crystal, symmetry, case, method, result
Sc2Rh5B2Si, P4/mbm, "germanium-on-silicon substitution (Ge_Si), substitution level 1/4", HSE, density of states within about 0.4 eV of the Fermi level 0.174 states/eV per atom
W2TiMoTe8, P3m1, "bismuth-on-tellurium substitution (Bi_Te) (site 8 of 8), substitution level 1/24", rVV10, density of states within about 0.4 eV of the Fermi level 0.430 states/eV per atom
SnSi5C2Ge4, P1, "neutral silicon vacancy (V_Si) (site 4 of 5), 24-atom host supercell", HSE, density of states within about 0.4 eV of the Fermi level 0.094 states/eV per atom
LaRu2Ga3, P6/mmm, "germanium-on-gallium substitution (Ge_Ga), substitution level 1/18", SCAN+rVV10, density of states within about 0.4 eV of the Fermi level 0.759 states/eV per atom
Ti2ZnSb3, P-4m2, -, HSE, density of states within about 0.4 eV of the Fermi level 0.484 states/eV per atom
PdCu4, C2/m, "Au substituting for Pd, 1 in 6", HSE12, density of states within about 0.4 eV of the Fermi level 0.218 states/eV per atom
inverse Heusler Fe2CoAl, -, "germanium-on-aluminum substitution (Ge_Al), substitution level 1/8", GGA-PBEsol, density of states within about 0.4 eV of the Fermi level 0.814 states/eV per atom; net spin moment of the cell 38.19 μB; largest spin moment on one atom 2.543 μB
ZrVRh6, P4/mmm, -, mBEEF, density of states within about 0.4 eV of the Fermi level 0.667 states/eV per atom
LaPtCu4, P-6m2, "cobalt-on-platinum substitution (Co_Pt), substitution level 1/6", GGA-PBEsol, density of states within about 0.4 eV of the Fermi level 0.480 states/eV per atom
Ti4GeN2, Cmcm, "zirconium-on-titanium substitution (Zr_Ti) (14-fold site), substitution level 1/24", BEEF-vdW, density of states within about 0.4 eV of the Fermi level 0.512 states/eV per atom
Mg3PdAl3Ge2, P-62m, -, WC, density of states within about 0.4 eV of the Fermi level 0.236 states/eV per atom
Hf3Co2Cu3, P31m, "rhodium-on-cobalt substitution (Rh_Co), substitution level 1/6", r²SCAN+rVV10, density of states within about 0.4 eV of the Fermi level 0.697 states/eV per atom
Ba2AgB2O6, C2/m, -, HSE, density of states within about 0.4 eV of the Fermi level 0.084 states/eV per atom
SnGe7, Pm, "phosphorus-on-germanium substitution (P_Ge) (site 14 of 14), dopant: P, 3.57%", r²SCAN+rVV10, density of states within about 0.4 eV of the Fermi level 0.135 states/eV per atom
HfZr2TiN4, P-6m2, "W substituting for Ti, 1 in 4", vdW-DF3-opt1, density of states within about 0.4 eV of the Fermi level 0.321 states/eV per atom
Ga3AlN2As2, Cm, "neutral aluminum self-interstitial (Al_i), 32-atom host supercell", HISS, density of states within about 0.4 eV of the Fermi level 0.084 states/eV per atom